First-principles data

r2SCAN meta-GGA predicts that the V_{P}⁰ defect (site 1 of 5) in B₆P₅As (Cm, No. 8) (24 atoms per supercell, pure elements as reference) (remark: doubtful: the cell, or its vacuum, may be too small for this result) has an E_form of 4.72 eV.
HSE06 hybrid DFT gives the V_{Sb}⁰ defect (site 1 of 4) in AlGa₄InSb₆ (Cm, No. 8) (36 atoms per supercell, pure elements as reference) (remark: doubtful: it includes the strain energy of another functional's geometry) an E_form of 3.00 eV.
DFT (PBEsol) gives a neutral Al vacancy (next to 1 Cu and 3 Pt) in PtCuAl4 (C2/m) (36-atom cell, from the pure elements) (remark: doubtful) an E_form of 2.35 eV.
DFT (PBEsol) predicts that the V_{In}⁰ defect (next to 3 In and 6 Ni) in Sn₃In₃Ni₅Rh (Pmm2, No. 25) (24 atoms per supercell, pure elements as reference) has an E_form of 1.97 eV.
HSE06 hybrid DFT gives the v_{N}⁰ defect (site 1 of 2) in VSr₃N₃ (Cmcm, No. 63) (28 atoms per supercell, pure elements as reference) an E_form of 3.63 eV.
HSE06 hybrid DFT predicts that the Pd_{Bi}⁰ defect (site 2 of 3) in Bi₄Pd₃CaBa₂ (P4̄m2, No. 115) (30 atoms per supercell, pure elements as reference) (remark: doubtful: it includes the strain energy of another functional's geometry) has an E_form of 0.76 eV.
DFT-LDA gives a neutral Ga-on-N antisite (next to 1 Ga) in Ca2InGaN2 (P4mm) (24-atom cell, from the pure elements) (remark: doubtful: it includes the strain energy of another functional's geometry) an E_form of 3.87 eV.
r2SCAN+rVV10 predicts that a neutral As vacancy in Ti5As3 (P63/mcm) (32-atom cell, Ti-rich) (remark: doubtful: it includes the strain energy of another functional's geometry) has an E_form of 1.20 eV.